First-principles data

crystal; space group; case; functional; formation energy in the +1 charge state with the Fermi level at the valence band maximum [eV]; formation energy in the 0 charge state with the Fermi level at the valence band maximum [eV]
SrCaMgSbAs; No. 36; Al_Mg center, in the growth that favours it most; r²SCAN+rVV10 with HSE06 band edges; -0.34; 1.20